Calculated properties

At the DD-RSH-CAM level, indium-site palladium in Al<sub>7</sub>InN<sub>8</sub> (space group Cm, no. 8) (atomically ordered alloy) (remark: less sure for a partly filled d or f shell) shows a (-/2-) CTL above the VBM of 4.04 eV and a (-/2-) CTL below the CBM of 1.18 eV.
At the HSE06 + a hydrogenic model with r2SCAN's band mass level, an interstitial titanium atom in argutite (GeO<sub>2</sub>) (remark: a lower state may be missing; less sure for a partly filled d or f shell; the host's gap may be too narrow; this method missed its lab check) shows a (2+/+) CTL above the VBM of 3.69 eV, a (2+/+) CTL below the CBM of 0.09 eV, a (+/0) CTL above the VBM of 3.75 eV and a (+/0) CTL below the CBM of 0.02 eV.
At the r²SCAN level, the fluorine-nitrogen pair (F<sub>O</sub>–N<sub>O</sub>) in rhombohedral AlLaO<sub>3</sub> (charge-state-specific ground-state geometry) (remark: its two charges lie on unlike sites or axes; not checked against measurements) shows a (+/0) CTL above the VBM of 1.19 eV.
At the r²SCAN level, a titanium-site vacancy in anatase (TiO<sub>2</sub>) (spin state with total moment 2 μB for defect charge 0 and 1 μB for defect charge -1, metastable form of the defect at charge 0) (remark: one charge is never the lowest (negative U); this method missed its lab check) shows a (0/-) CTL above the VBM of 0.47 eV and a (0/-) CTL below the CBM of 2.06 eV.
According to HSE06, the gold-oxygen pair (Au<sub>Si</sub>–O<sub>i</sub>) in diamond cubic Si (space group Fd-3m, no. 227) (N↑ − N↓ equivalent to 1 μB at q = 0 and 0 μB at q = -1) has a (0/-) CTL above the VBM of 0.71 eV and a (0/-) CTL below the CBM of 0.43 eV.
According to r2SCAN with HSE06 band edges, aluminum-site iron in Al<sub>7</sub>BN<sub>8</sub> (space group Cm, no. 8) (alloy with ordered site occupancy, 4b crystallographic site with 4 adjacent nitrogen atoms, 1.90 Å away on average) (remark: less sure for a partly filled d or f shell; the carriers may be the host's own; a charge may not be stable; the host's gap may be too narrow; this method missed its lab check) has a (-/2-) CTL above the VBM of 4.63 eV and a (-/2-) CTL below the CBM of 0.46 eV.
According to DD-r2SCAN, the nitrogen-vacancy pair (N<sub>C</sub>–V<sub>Si</sub>) in 4H-SiC (space group P6<sub>3</sub>mc, no. 186) (hk pair with h on the C sublattice and k on the Si sublattice, net magnetic moment 2 μB when the charge is -1 and 1 μB when it is -2) has a (-/2-) CTL above the VBM of 2.47 eV and a (-/2-) CTL below the CBM of 1.03 eV.
At the DD-r2SCAN level, gallium-site niobium in zinc-blende GaP (space group F-43m, no. 216) (N↑ − N↓ equivalent to 2 μB at q = 0 and 1 μB at q = -1) (remark: the spin is unsure) shows a (0/-) CTL above the VBM of 2.20 eV and a (0/-) CTL below the CBM of 0.15 eV.
At the HSE06 on r2SCAN geometries level, an excess Rb atom dissolved in porous OSG (SiCOH) at two methyl groups per three Si (average of the lowest-energy sites of the cells) (remark: not checked against measurements; the glass is a bond-switching model; charge or spin leaves the guest in some cells; an electronic state is unsure) shows a (+/0) CTL above the VBM of 6.04 eV.
According to HSE06, aluminum-site cobalt in Al<sub>3</sub>GaP<sub>4</sub> (space group P-43m, no. 215) (atomically ordered alloy) (remark: less sure for a partly filled d or f shell; a charge may not be stable; this method missed its lab check) has a (+/0) CTL above the VBM of 0.08 eV and a (+/0) CTL below the CBM of 2.22 eV.
According to HSE06, Sb on Zn's site in ZnTe (space group F-43m) (in its lowest form at each charge) (remark: not checked against measurements) has a (+/0) CTL above the VBM of 1.40 eV, a shift per unit pressure of the (+1/0) defect level measured from the valence band edge, E<sub>T</sub> − E<sub>V</sub> of -32 meV/GPa and a pressure coefficient of E<sub>C</sub> − ε(+1/0) of 141 meV/GPa.
According to r2SCAN+rVV10 with HSE06 band edges, bismuth-site niobium in rhombohedral Bi<sub>2</sub>Se<sub>3</sub> (remark: spin-orbit coupling matters here, and is left out; less sure for a partly filled d or f shell; this method missed its lab check) has a (2+/+) CTL above the VBM of 0.67 eV and a (2+/+) CTL below the CBM of 0.14 eV.